DFT results

Pca2₁ HfO2 with Y on 6.25% and Ta on 6.25% of the cation sites, polar-phase (001) in-plane lattice, ε_∥ = -2%, this phase in its lowest-energy epitaxial orientation, single quasirandom Hf28Y2Ta2O64 supercell
functional: r2SCAN+rVV10
effective coordination number of O: 3.4
mean bond length of O: 2.127 Å

polar orthorhombic (Pca21) Hf0.5Zr0.5O2 with La on 12.5% of the cation sites and compensating vacancies on 3.12% of the O sites, clamped to the polar phase's (111) plane at 0% biaxial strain, in its own lowest orientation, one quasi-random Hf14Zr14La4O62 cell
functional: r2SCAN+rVV10
effective coordination number of O: 3.2
mean bond length of O: 2.145 Å

polar orthorhombic (Pca21) Hf0.25Zr0.75O2 with Sr on 6.25% of the cation sites and compensating vacancies on 3.12% of the O sites, stress-free, one quasi-random Zr23Hf7Sr2O62 cell
functional: r2SCAN+rVV10
effective coordination number of O: 3.3
mean bond length of O: 2.138 Å

polar orthorhombic (Pca21) Hf0.25Zr0.75O2 with Ga on 12.5% of the cation sites and compensating vacancies on 3.12% of the O sites, unstressed, disorder represented by a single Zr21Hf7Ga4O62 quasirandom cell
functional: r2SCAN+rVV10
remark: the polar phase is strongly distorted
effective coordination number of O: 3.2
mean bond length of O: 2.104 Å

antipolar Hf0.5Zr0.5O2 (orthorhombic, Pbca, No. 61) with site occupancies of 6.25% La (cation) and 3.12% Cl (anion), unstressed, disorder represented by a single Hf15Zr15La2O62Cl2 quasirandom cell
functional: r2SCAN+rVV10
effective coordination number of O: 3.4
mean bond length of O: 2.150 Å
effective coordination number of Cl: 3.3
mean bond length of Cl: 2.550 Å

planar-constrained hexagonal h-ZnO with 4.17% of the cations replaced by Li and 4.17% by Sc, unstressed, disorder represented by a single Zn44Li2Sc2O48 quasirandom cell
functional: r2SCAN+rVV10
effective coordination number of O: 4.4
mean bond length of O: 2.025 Å

polar orthorhombic (Pca21) Hf0.5Zr0.5O2 with Be on 3.12% of the cation sites and compensating vacancies on 1.56% of the O sites, polar-phase (111) in-plane lattice, ε_∥ = -2%, this phase in its lowest-energy epitaxial orientation, single quasirandom Zr16Hf15BeO63 supercell
functional: r2SCAN+rVV10
effective coordination number of O: 3.3
mean bond length of O: 2.103 Å